Ag3Au4Sn2 in C2/m | DFT (r2SCAN) | density of electronic states g(E) within roughly 0.2 eV on either side of the Fermi level 0.233 states/eV per atom
Ru5W in P-62m | DFT (r2SCAN) | density of electronic states g(E) within roughly 0.2 eV on either side of the Fermi level 0.734 states/eV per atom